## ordered MgTe₀.₅Se₀.₅ (I4̄2d, No. 122), manganese-for-magnesium substitution (Mn(Mg)), at the defect's most favorable μ limit
r2SCAN+rVV10 with HSE06 band edges results
remark: further charges may be stable
formation energy with Fermi level in mid gap: 0.17 eV

## MgHfPt2 (Fm-3m)
r2SCAN meta-GGA results
energy above hull: 14 meV/atom

## rock salt magnesium monoxide, lithium-for-magnesium substitution (Li(Mg))
DD-RSH-CAM results
remark: further charges may be stable
transition level above valence band (+1/0): 1.49 eV
transition level below conduction band (+1/0): 7.07 eV

## Cu₂CdGeSe₂S₂ (Fmm2, No. 42)
HSE06 + SOC results
undoped Seebeck coefficient with scattering by density of states (600 K): -996 μV/K
undoped Seebeck coefficient with scattering by density of states (900 K): -657 μV/K

## AuSeO₄ (P1̄, No. 2), temp. 300 K
r2SCAN+rVV10 results
lattice thermal conductivity: 2.0 W/(m K)
isotopically pure lattice thermal conductivity: 2.0 W/(m K)
lattice thermal conductivity in 100 nm grains: 1.7 W/(m K)
lattice thermal diffusivity: 0.97 mm²/s
heat capacity weighted anharmonic linewidth percent of frequency: 2.4

## Ca₂RuIrGe₂ (Ibam, No. 72)
r2SCAN meta-GGA results
field gradient Vzz (Ir): -14.0 ×10²¹ V/m²
field gradient's asymmetry (Ir): 0.99
quadrupole coupling size (Ir): 277 MHz
highest NQR line (Ir): 160 MHz

## cubic Co₂MnSi(111)/orthorhombic NiGe(101) interface
r2SCAN+rVV10 results
remark: the work of separation and contact potential missed their lab checks
contact potential: -0.90 eV

## Ti₅CoGa₄ (P4/mmm, No. 123)
r2SCAN + SOC results
magnetic anisotropy constant: 0.0049 MJ/m³
magnetic anisotropy energy: 0.0046 meV per magnetic atom

## Li₂SrIrF₈ (P1̄, No. 2)
r2SCAN meta-GGA results
sizes of spin moments (with spin-orbit coupling, Ir): 0.31 μB

## 2H-YCuO2 (P63/mmc), holes
HSE06 + SOC results
Seebeck coefficient at 300 K (doping 1e+18 per cm³): 762 μV/K
Seebeck coefficient at 300 K (doping 1e+19 per cm³): 564 μV/K
Seebeck coefficient at 300 K (doping 1e+20 per cm³): 366 μV/K
Seebeck coefficient at 300 K (doping 1e+21 per cm³): 173 μV/K

## Hf3GeO8 (I-42m), Hf on Ge's site, in the growth that favours it most
r2SCAN with HSE06 band edges results
remark: further charges may be stable
formation energy with Fermi level at valence band top (charge 0): 0.85 eV

## SrPdPt₂O₆ (Cmmm, No. 65)
r2SCAN meta-GGA results
electron polaron mass: 3.1 m_e